Relaxed structures from a DFT study of a free-standing (010) film of 6 cation layers cut from monoclinic (P21/c) Hf0.5Zr0.5O2; Hf and Zr in alternate planes, with 2 × (O replaced by 2 F) on each face per 27 Å² cell

They can include metastable forms, forms that only their symmetry keeps from distorting, and reference structures, such as a clean host or a free molecule. Many lattices were held, and may come from another functional. Learned potentials proposed many of the starting structures, and made any amorphous part.

A film (8 F, 6 Hf, 20 O and 6 Zr atoms), relaxed in r2SCAN+rVV10:
40
Lattice="5.1073 0 0 0.8419 5.2008 0 0 0 29.9" pbc="T T F"
F 0.561 0.843 6.979
F 3.241 2.525 7.531
F 3.828 5.145 7.596
F 0.896 3.439 7.909
Zr 1.654 1.468 8.384
Hf 4.248 3.683 8.958
O 5.049 1.781 9.526
O 2.269 0.094 9.943
O 2.726 2.719 10.058
O 5.439 4.363 10.448
Zr 3.869 1.097 11.066
Hf 2.07 4.117 11.522
O 0.501 0.832 12.127
O 3.218 2.508 12.566
O 3.637 5.089 12.638
O 0.905 3.443 13.05
Zr 1.649 1.512 13.683
Hf 4.278 3.689 14.116
O 5.007 1.775 14.732
O 2.292 0.093 15.163
O 2.715 2.712 15.25
O 5.447 4.366 15.643
Zr 3.862 1.089 16.288
Hf 2.068 4.103 16.718
O 0.489 0.805 17.356
O 3.216 2.502 17.778
O 3.628 5.085 17.845
O 0.888 3.404 18.213
Zr 1.643 1.503 18.892
Hf 4.295 3.726 19.32
O 5.034 1.844 19.992
O 2.324 0.137 20.396
O 2.757 2.733 20.448
O 5.585 4.557 20.661
Zr 3.9 1.092 21.523
Hf 1.956 3.919 21.921
F 5.525 2.713 22.43
F 3.576 4.842 22.777
F 0.178 0.275 22.913
F 2.892 2.312 22.921
